Computed values

Compound & Symmetry & System & expt. & Functional & Remark & Result \\
\hline
YScSb & P4/nmm & (100) surface, 6.4 Å film & - & MS-PBEl & doubtful: it includes the strain energy of another functional's geometry & surface energy per unit area 1.15 J m-2 \\
CaCo2B2N (100) & I4/mmm, no. 139 & 5.1 Å film & - & HSE12s & - & total magnetic moment per atom 0.60 μB/atom \\
KNaZnSe2 (001) & C2/c, no. 15 & 10.8 Å film & - & r2SCAN+D3(BJ) & - & E_vac − E_CBM 2.24 eV \\
V4Cr3Ru & Pmmm, no. 47 & - & - & OFR2 & - & average volume per atom 12.3 Å3/atom \\
WRu2Pt & Cmcm & - & - & HSE06 & - & average volume per atom 14.1 Å3/atom \\
ErIr2Si2 & I4/mmm, no. 139 & neutral erbium vacancy, 25-atom cell & - & PBEsol & - & spin polarisation near the Fermi level -65.96 %; M_tot per cell 10.11 Bohr magnetons; largest single-site spin moment (m_max) 2.562 Bohr magnetons \\
Ca2Cu4SiGe & P-3m1, no. 164 & zinc atom occupying a copper lattice site (next to 3 Cu and 3 Si), 1 in 16 & - & MACE-MPA-0 (machine-learned potential) & - & substitution energy 0.18 eV \\
LiNbO3-type magnesium titanate & R3c, no. 161 & - & MgTiO3 (R-3): band gap = 3.7 eV (298 K) & HISS & - & calculated direct gap Eg,dir 6.199 eV; harmonic average of the effective mass of holes over crystal directions 2.225 m0 \\